Calculated properties

CaLa5S8 (I-4) | TM | density of states within about 0.4 eV of the Fermi level: 0.515 states/eV per atom
AgCu5 (P-3m1) | MACE-MPA-0 (machine-learned potential) (remark: without LO-TO splitting) | top optical phonon: 234 cm-1